Simulation summary

Ta₄CN [C2/m], (010) surface plane, 9.3 Å film by DFT (PBEsol) => near-Fermi-level density of states (DOS, window half-width ≈ 0.2 eV) 0.622 states/eV per atom
Ga₄Eu [I4/mmm], (100) surface plane, 6.5 Å film by hybrid DFT (HSE06) (remark: doubtful) => near-Fermi-level density of states (DOS, window half-width ≈ 0.2 eV) 0.421 states/eV per atom, spin polarization near the Fermi level -8.69 %